Formula; Symmetry; System; Method; Result
Hf-Ta-W-Mo compound HfTaWMo; Cmm2, orthorhombic; keeping the TiTaWMo lattice; DFT-PBEsol; "density of states within about 0.2 eV of the Fermi level 0.905 states/eV per atom; mean Fermi velocity 4.697 10⁵ m/s; Drude plasma energy (mean over directions) 7.413 eV; resistivity times mean free path, ρλ (mean over directions) 6.208 10⁻¹⁶ Ω m²"
titanium vanadium silicide TiVSi; P4/nmm, tetragonal; -; MVS; density of states within about 0.2 eV of the Fermi level 0.502 states/eV per atom
Cd-Rh-Ni-Tl compound CdRhNiTl; F-43m, cubic; -; HISS; "density of states within about 0.2 eV of the Fermi level 0.447 states/eV per atom; mean Fermi velocity 6.197 10⁵ m/s; elastic constant C11 106.8 GPa; elastic constant C12 164.5 GPa; elastic constant C44 71.75 GPa"
La-Y-Pt-Cu compound LaYPtCu; Amm2, orthorhombic; keeping the LaYPtPd lattice; DFT-PBEsol; "density of states within about 0.2 eV of the Fermi level 0.780 states/eV per atom; mean Fermi velocity 3.885 10⁵ m/s; Drude plasma energy (mean over directions) 4.069 eV; resistivity times mean free path, ρλ (mean over directions) 13.30 10⁻¹⁶ Ω m²"